- KLiUSe3 (space group P21/m): r²SCAN+rVV10 density of states at the Fermi energy including spin-orbit interaction 0.46 per eV per atom
- CuMg3Sn2S8 (space group #44): HSE06 calculated energy band gap 0.08 eV
- SrScRuO6 (space group #149): r²SCAN ⟨μ_spin(Ru)⟩ including induced moments 0.99 μB
- BaAu3Ge (space group P4/nmm): r²SCAN avg. Bader charge (Ba) 1.39 e, avg. Bader charge (Au) -0.54 e, avg. Bader charge (Ge) 0.23 e
- KAgHgBr5 (space group #15): r²SCAN+rVV10 avg. Bader charge (K) 0.86 e, avg. Bader charge (Ag) 0.66 e, avg. Bader charge (Hg) 0.70 e, avg. Bader charge (Br) -0.45 e
- Ba2InBiP (space group #11): r²SCAN+rVV10 magnitude of CQ(Bi) 418 MHz, highest nuclear quadrupole resonance frequency of bismuth 68.4 MHz, main component Vzz of the EFG tensor at P 6.08 ×10²¹ V/m², EFG asymmetry parameter η at the P site 0.44
- RbSrIrH6 (space group #216): HSE06 calculated energy band gap 4.45 eV
- Co2PdSe4 (space group #12): r²SCAN energy width ΔE of the hyperbolic window 0.00 eV, mean interband ε″ (800–2500 nm) 26
- Ca2Ag2In (space group Immm): r²SCAN Ag 4d PDOS per atom integrated over occupied states 9.9, band center ε_4d − EF of occupied Ag states -5.10 eV, In 5s PDOS per atom integrated over occupied states 1.6, band center ε_5s − EF of occupied In states -5.48 eV, In 5p PDOS per atom integrated over occupied states 3.4, band center ε_5p − EF of occupied In states -1.66 eV
- C11H7ClO3 (space group #2): r²SCAN+rVV10 effective mass of conduction electrons along a direction inclined 7° to the reciprocal lattice vector a* 24 m_e
- Ir2Te2BrCl (space group #25): r²SCAN+rVV10 distance between the nearest iridium and chlorine atoms 2.50 Å, distance between the nearest iridium and tellurium atoms 2.57 Å, distance between the nearest iridium and bromine atoms 2.58 Å
- Ca2AlO3Cl (space group #129): r²SCAN+rVV10 mean Ca Bader volume 11.6 Å³, mean Al Bader volume 3.3 Å³, mean O Bader volume 13.6 Å³, mean Cl Bader volume 26.8 Å³
- Ba4AuZn3 (space group #25): r²SCAN reflectivity for light of wavelength 450 nm 47 %, reflectivity for light of wavelength 550 nm 58 %, reflectivity for light of wavelength 633 nm 64 %, reflectivity for light of wavelength 650 nm 64 %
- Cr3Se2S2 (space group #12): r²SCAN shear modulus 37.6 GPa, Young's modulus 96.6 GPa, Poisson's ratio 0.28, mass density 4.75 g/cm^3, B 73.2 GPa, universal elastic anisotropy (AU) 0.42
- Gd2GeO4(CO3) (space group #2): r²SCAN mean Gd Bader volume 14.3 Å³, mean Ge Bader volume 7.9 Å³, mean C Bader volume 2.9 Å³, mean O Bader volume 13.8 Å³
- BaAu6Ga (space group #166): r²SCAN mean Ba Bader volume 25.6 Å³, mean Au Bader volume 23.7 Å³, mean Ga Bader volume 13.0 Å³